HfMn3 (P3m1) was studied in r²SCAN, where its number of 5d electrons per hafnium atom in filled states equals 3.3, its occupied Hf 5d band center relative to the Fermi level equals -2.08 eV, its number of 3d electrons per manganese atom in filled states equals 5.6 and its occupied Mn 3d band center relative to the Fermi level equals -2.98 eV.
Within r²SCAN, Cu6InGe (Pmm2) is found to have a number of 3d electrons per copper atom in filled states of 9.8, an occupied Cu 3d band center relative to the Fermi level of -3.29 eV, a number of 5s electrons per indium atom in filled states of 1.3, an occupied In 5s band center relative to the Fermi level of -6.64 eV, a number of 5p electrons per indium atom in filled states of 2.9 and an occupied In 5p band center relative to the Fermi level of -3.75 eV.
Within r²SCAN, YRhAu2 (P4/mmm) is found to have a CIELAB lightness L* of 80, a CIE a* of 5, a CIELAB yellow-blue coordinate b* of -2 and a colour coordinate C* (CIELAB) of 6.
NiRhAl2 (Pmma) was studied in r²SCAN, where its bulk resistivity times mean free path along the axis where the product is largest equals 14.4 ×10⁻¹⁶ Ω m².
NbNiIr2 (P4/mmm) was studied in r²SCAN, where its imaginary part of the interband dielectric function at 0.5 eV equals 28, its imaginary part of the interband dielectric function at 0.75 eV equals 32, its imaginary part of the interband dielectric function at 1 eV equals 33, its imaginary part of the interband dielectric function at 1.25 eV equals 35, its imaginary part of the interband dielectric function at 1.5 eV equals 41 and its imaginary part of the interband dielectric function at 2 eV equals 47.
CaZrAs (P4/nmm) was studied in r²SCAN, where its Zr–As nearest-neighbor distance equals 2.92 angstrom and its Ca–As nearest-neighbor distance equals 3.06 angstrom.
ScMg2 (P6/mmm) was studied in r²SCAN, where its mean Bader basin volume V_Bader of Sc equals 24.4 Å^3 and its mean Bader basin volume V_Bader of Mg equals 16.9 Å^3.
TiGeVO6 (P42nm) was studied in r2SCAN+U shifted to the HSE06 gap, where its no(589 nm) equals 2.37 and its RI at 589 nm (along c) equals 2.49.
Within HSE06, Na2CrTi2Te6 (P-1) is found to have a calculated smallest direct band-gap energy Eg,dir of 0.67 eV.
ordered Hf0.2Ti0.8Rh (P4/mmm) was studied in r²SCAN, where its bulk resistivity times mean free path along the axis where the product is largest equals 20.7 ×10⁻¹⁶ Ω m².
Within r2SCAN+rVV10, LaGaSe2 (Cm) is found to have an electron effective mass along a of 0.36 m_e, an electron mass parallel to the b-axis of 0.54 m_e and a conduction-band effective mass normal to the (001) plane of 2.4 m_e.
Pb(XeF2)3(AsF6)2 (C2/m) was studied in r2SCAN+rVV10, where its mean Bader basin volume V_Bader of Pb equals 18.7 Å^3, its mean Bader basin volume V_Bader of As equals 5.0 Å^3, its mean Bader basin volume V_Bader of Xe equals 32.0 Å^3 and its mean Bader basin volume V_Bader of F equals 14.6 Å^3.
Sn3SeS2 (P-3m1) was studied in r2SCAN+rVV10, where its Sn–S nearest-neighbor distance equals 2.90 angstrom and its Sn–Se nearest-neighbor distance equals 2.98 angstrom.
LaY2MgC (P4/mmm) was studied in r²SCAN, where its mean Bader basin volume V_Bader of La equals 28.5 Å^3, its mean Bader basin volume V_Bader of Y equals 21.2 Å^3, its mean Bader basin volume V_Bader of Mg equals 40.8 Å^3 and its mean Bader basin volume V_Bader of C equals 21.2 Å^3.
Li2PbPuBr8 (P-1) was studied in r2SCAN+U, where its magnitude of ms(Pu) with SOC equals 3.85 μ_B and its total spin magnetic moment with spin-orbit coupling equals 3.88 μB per formula unit.
HoNiSb2 (P4/nmm) was studied in r²SCAN, where its CIELAB lightness L* equals 72, its CIE a* equals 6, its CIELAB yellow-blue coordinate b* equals -10 and its colour coordinate C* (CIELAB) equals 12.
Within r2SCAN+rVV10, InSb-IV (Cmcm) is found to have a real part of the relative permittivity at 633 nm of -9.7 and an ε2 at 633 nm of 42.
HfV2O6 (C2/m) was studied in r2SCAN+U shifted to the HSE06 gap, where its refractive index n (λ → ∞) equals 2.03, its ε_inf equals 4.13, its refractive index at a wavelength of 589 nm equals 2.10, its long-wavelength refractive-index anisotropy equals 0.150, its refractive-index anisotropy at 589 nm equals 0.164 and its Abbe no. equals 18.
La4AuSeS2 (P2/m) was studied in r2SCAN+rVV10, where its avg. Bader charge (La) equals 1.57 e, its avg. Bader charge (Au) equals -1.71 e, its avg. Bader charge (Se) equals -1.48 e and its avg. Bader charge (S) equals -1.55 e.
Within r²SCAN, Li4P2O7 (P-1) is found to have a C44 of 33.0 GPa, a C55 of 45.4 GPa, a C66 of 27.2 GPa, a C14 of -11.6 GPa, a C15 of 0.4 GPa and a C16 of 2.8 GPa.
Within r2SCAN+rVV10 shifted to the HSE06 gap, C13H9NO3 (P-1) is found to have a calculated blueshift of the absorption onset from the bandgap of 0.00 eV, a photon energy at which the direct absorption coefficient reaches 10 μm⁻¹ of 3.22 eV, a direct absorption coefficient at 589 nm of 0.00 per μm and an ideal solar cell efficiency η (thickness L = 0.5 μm, direct absorption) of 2.7 %.
Na2MgFeF7 (Imma) was studied in r2SCAN+U, where its cell volume per atom equals 12 Å^3/atom.
CuHgPu2O8 (P2/m) was studied in r2SCAN+U, where its Pu–O nearest-neighbor distance equals 1.83 angstrom, its Cu–O nearest-neighbor distance equals 1.87 angstrom and its Hg–O nearest-neighbor distance equals 2.01 angstrom.
CaLaPuN3 (P21/m) was studied in r2SCAN shifted to the HSE06 gap, where its calculated blueshift of the absorption onset from the bandgap equals 0.01 eV, its photon energy at which the direct absorption coefficient reaches 10 μm⁻¹ equals 2.03 eV, its direct absorption coefficient at 589 nm equals 17 per μm and its ideal solar cell efficiency η (thickness L = 0.5 μm, direct absorption) equals 32.8 %.